Simulation summary

Compound  Case  Functional  Remark  Result
amorphous form of Ga2O3  O atom (bonded to 3 Ga; 2.75 Å from the defect) at an O vacancy with one H 3.0 Å away (charge -1; as H on metal; the missing O was bonded to 3 Ga; the metals nearest to the vacant site are Ga at 1.5 Å, Ga at 1.8 Å, Ga at 2.3 Å, Ga at 3.2 Å and Ga at 3.5 Å)  LAK on r2SCAN geometries  such values missed their lab check; a learned potential made the glass; metals trap two of the electrons  ¹⁷O C_Q 5.90 MHz
clean CoSi2(111) surface with Si–Co–Si trilayer termination  O atom (in Cl2MoO; bonded to Mo, and to Si and Co of the surface) of reacted MoOCl4 (split into Cl2MoO (on Co and Si), Cl (on Si) and Cl (on Co and Si)), θ = 0.91 nm⁻²  r2SCAN ΔSCF on r2SCAN+rVV10 geometries  not checked against measurements; other products may be lower  O 1s BE shift (after adding the work function of the surface without adsorbates, reference: O attached to Mo in MoOCl4 vapor) -3.33 eV; O 1s BE shift, initial-state part (adsorbate-free surface WF added, reference: O bonded to Mo in gas-phase MoOCl4) -1.23 eV; electronic relaxation part of the work-function-corrected oxygen 1s XPS shift vs. O attached to Mo in MoOCl4 vapour (Φ of the adsorbate-free surface added) -2.10 eV